{"compound": "Ti2TaNbC3", "space_group": "No. 8", "system": "1 + 1 superlattice", "method": "r²SCAN", "formation energy [eV per atom]": -0.88}
{"compound": "Ni2AlB2", "space_group": "Cmmm", "method": "RPA@r²SCAN", "formation energy [eV per atom]": -0.17}
{"compound": "CoAgPtNiAl4", "space_group": "No. 47", "system": "1 + 1 superlattice", "method": "MACE-MPA-0 (machine-learned potential)", "formation energy [eV per atom]": -0.56}
{"compound": "niobium diphosphide (NbP2)", "space_group": "No. 12", "method": "r²SCAN", "formation energy [eV per atom]": -0.77}
{"compound": "NbRu2Ti", "space_group": "No. 123", "method": "r²SCAN", "formation energy [eV per atom]": -0.53}
{"compound": "HfTiRhAu3", "space_group": "No. 99", "system": "2 + 2 superlattice", "method": "r²SCAN", "formation energy [eV per atom]": -0.64}
{"compound": "ScNbN2", "space_group": "No. 194", "method": "optPBE-vdW", "remark": "doubtful: it includes the strain energy of another functional's geometry", "formation energy [eV per atom]": -1.81}
{"compound": "MnIr5", "space_group": "No. 65", "method": "r²SCAN", "remark": "doubtful: it includes the strain energy of another functional's geometry", "formation energy [eV per atom]": -0.14}
{"compound": "HfZrFe7", "space_group": "No. 8", "system": "1 + 1 superlattice", "method": "r²SCAN", "remark": "doubtful: it includes the strain energy of another functional's geometry", "formation energy [eV per atom]": -0.11}
{"compound": "Hf2ZrSnS7Te", "space_group": "No. 6", "system": "2 + 2 superlattice", "method": "r²SCAN+D3(BJ)", "formation energy [eV per atom]": -1.42}
{"compound": "Zr3CuAuIn", "space_group": "P4/mmm", "system": "1 + 1 superlattice", "method": "PBEsol", "formation energy [eV per atom]": -0.36}
{"compound": "NpAl2", "space_group": "No. 191", "method": "PBEsol", "formation energy [eV per atom]": 0.01}
{"compound": "MoWSiGe3", "space_group": "No. 8", "system": "2 + 2 superlattice", "method": "r²SCAN", "formation energy [eV per atom]": -0.07}
{"compound": "IrSeF", "space_group": "No. 156", "method": "RPA@r²SCAN", "formation energy [eV per atom]": -0.70}
{"compound": "Os8AlGa", "space_group": "No. 85", "system": "2 + 2 superlattice", "method": "optPBE-vdW", "formation energy [eV per atom]": 0.14}
{"compound": "lutetium monoselenide (LuSe)", "space_group": "No. 194", "method": "r²SCAN", "formation energy [eV per atom]": -1.79}